We ran r²SCAN+U on Mg5VO6 (magnesium vanadium oxide) (#12) (absolute temperature 600 K) and found that its frequency below which heat is carried (50%) is 146 cm-1 and its frequency below which heat is carried (90%) is 330 cm-1.
When Cs2NaMnF6 (cesium sodium manganese fluoride) (#139) (absolute temperature 300 K) is calculated with r²SCAN+U, the frequency below which heat is carried (50%) is 40 cm-1 and the frequency below which heat is carried (90%) is 187 cm-1.
When Al2TeS4 (#87) (absolute temperature 600 K) is calculated with DFT-r2SCAN, the frequency below which heat is carried (50%) is 51 cm-1 and the frequency below which heat is carried (90%) is 199 cm-1.
We ran r²SCAN+rVV10 on beta-GeS2 (#14) (absolute temperature 300 K) and found that its frequency below which heat is carried (50%) is 31 cm-1 and its frequency below which heat is carried (90%) is 197 cm-1.
When Cs2Ba2US6 (cesium barium uranium sulfide) (#12) (absolute temperature 600 K) is calculated with r²SCAN+rVV10, the frequency below which heat is carried (50%) is 32 cm-1 and the frequency below which heat is carried (90%) is 106 cm-1.
We ran DFT-r2SCAN on NiCr3S6 (nickel chromium sulfide) (#148) (absolute temperature 600 K) and found that its frequency below which heat is carried (50%) is 69 cm-1 and its frequency below which heat is carried (90%) is 139 cm-1.
When Y6RuO12 (yttrium ruthenium oxide) (#148) (absolute temperature 600 K) is calculated with DFT-r2SCAN, the frequency below which heat is carried (50%) is 60 cm-1 and the frequency below which heat is carried (90%) is 224 cm-1.
When AgMnCr4Se8 (F-43m) (at 600 K) is calculated with DFT-r2SCAN, the frequency below which heat is carried (50%) is 33 cm-1 and the frequency below which heat is carried (90%) is 96 cm-1.
We ran r²SCAN+U on BaMoSbO6 (#149) (absolute temperature 600 K) and found that its frequency below which heat is carried (50%) is 54 cm-1 and its frequency below which heat is carried (90%) is 266 cm-1.
When Pd2In2O7 pyrochlore (absolute temperature 300 K) is calculated with DFT-r2SCAN, the frequency below which heat is carried (50%) is 55 cm-1 and the frequency below which heat is carried (90%) is 167 cm-1.
We ran DFT-r2SCAN on calcium-ferrite-type CaGa2O4 (Pnma) (at 300 K) and found that its frequency below which heat is carried (50%) is 97 cm-1 and its frequency below which heat is carried (90%) is 244 cm-1.
We ran DFT-r2SCAN on Ho2Zn(SO4)2(TeO3)2 (#2) (absolute temperature 300 K) and found that its frequency below which heat is carried (50%) is 41 cm-1 and its frequency below which heat is carried (90%) is 202 cm-1.
When CrMoS4 (chromium molybdenum sulfide) (#187) (absolute temperature 600 K) is calculated with r²SCAN+rVV10, the frequency below which heat is carried (50%) is 104 cm-1 and the frequency below which heat is carried (90%) is 175 cm-1.
We ran r²SCAN+U on MnTiTeO6 (P-31c) (at 600 K) and found that its frequency below which heat is carried (50%) is 71 cm-1 and its frequency below which heat is carried (90%) is 252 cm-1.
We ran DFT-r2SCAN on YbClF (#129) (absolute temperature 300 K) and found that its frequency below which heat is carried (50%) is 48 cm-1 and its frequency below which heat is carried (90%) is 259 cm-1.
When SrFe2O4 (P21/m) (at 300 K) is calculated with r²SCAN+U, the frequency below which heat is carried (50%) is 65 cm-1 and the frequency below which heat is carried (90%) is 203 cm-1.
We ran r²SCAN+rVV10 on 1T-HfS2 (absolute temperature 300 K) and found that its frequency below which heat is carried (50%) is 45 cm-1 and its frequency below which heat is carried (90%) is 119 cm-1.
When W3MoSe2S6 (#156) (absolute temperature 300 K) is calculated with r²SCAN+rVV10, the frequency below which heat is carried (50%) is 98 cm-1 and the frequency below which heat is carried (90%) is 145 cm-1.
When SmAlO3 (samarium aluminum oxide) (#62) (absolute temperature 300 K) is calculated with DFT-r2SCAN, the frequency below which heat is carried (50%) is 66 cm-1 and the frequency below which heat is carried (90%) is 433 cm-1.
We ran r²SCAN+U on Ni(VO)2(PO4)2 (#14) (absolute temperature 600 K) and found that its frequency below which heat is carried (50%) is 71 cm-1 and its frequency below which heat is carried (90%) is 337 cm-1.
We ran r²SCAN+U on MgMn2(BO3)2 (#148) (absolute temperature 300 K) and found that its frequency below which heat is carried (50%) is 77 cm-1 and its frequency below which heat is carried (90%) is 242 cm-1.
We ran r²SCAN+U on Rb2MnU3O11 (rubidium manganese uranium oxide) (#167) (absolute temperature 300 K) and found that its frequency below which heat is carried (50%) is 49 cm-1 and its frequency below which heat is carried (90%) is 349 cm-1.
When ordered CaTe0.8Se0.2 (#71) (absolute temperature 600 K) is calculated with r²SCAN+rVV10, the frequency below which heat is carried (50%) is 44 cm-1 and the frequency below which heat is carried (90%) is 85 cm-1.
We ran r²SCAN+rVV10 on CuZnMnSnSe4 (#82) (absolute temperature 300 K) and found that its frequency below which heat is carried (50%) is 38 cm-1 and its frequency below which heat is carried (90%) is 114 cm-1.